Calculated properties

When an O atom (bonded to 3 Ga; 1.96 Å from the defect) at interstitial H (charge +1; as a hydroxyl; nearest metals Ga at 2.4 Å, Ga at 2.5 Å, Ga at 2.6 Å, Ga at 2.8 Å and Ga at 3.1 Å) in amorphous oxide of In and Ga in the atomic ratio 1:5 is calculated with r²SCAN (remark: such values missed their lab check; a learned potential made the glass; includes a lasting rearrangement of the glass), the ¹⁷O NMR quadrupolar coupling parameter C_Q is 5.38 MHz and the quadrupole asymmetry parameter η is 0.07.
We ran HSE06 on r2SCAN geometries on an O atom (bonded to 1 In and 2 Zn; 3.18 Å from the defect) at an O vacancy holding two H (charge 0; as two H on metals; the missing O was bonded to 2 In and 1 Ga; nearest metals In at 1.8 Å, Ga at 2.0 Å, In at 2.9 Å, Zn at 3.1 Å and In at 3.3 Å) in amorphous In-Ga-Zn oxide (In:Ga:Zn = 3:1:1) (remark: such values missed their lab check; a learned potential made the glass; includes a lasting rearrangement of the glass) and found that its ¹⁷O NMR quadrupolar coupling parameter C_Q is 5.73 MHz.
When an O atom (bonded to 3 In and 1 Zn; 2.53 Å from the defect) at an O vacancy holding two H (charge +2; as one H on metal and a hydroxyl; the missing O was bonded to 2 In and 1 Ga; nearest metals In at 2.0 Å, In at 2.1 Å, Ga at 2.8 Å, Ga at 3.0 Å and Ga at 3.4 Å) in amorphous indium gallium zinc oxide with an atomic ratio of In:Ga:Zn = 3:2:1 is calculated with r²SCAN (remark: such values missed their lab check; a learned potential made the glass), the ¹⁷O NMR quadrupolar coupling parameter C_Q is 2.87 MHz and the quadrupole asymmetry parameter η is 0.53.
When an O atom (bonded to 1 In and 2 Ga at 1.79 to 2.18 Å) in amorphous oxide of In and Ga in the atomic ratio 1:1 (pristine, quenched model 5) is calculated with HSE06 on r2SCAN geometries (remark: such values missed their lab check; a learned potential made the glass), the ¹⁷O NMR quadrupolar coupling parameter C_Q is 5.32 MHz.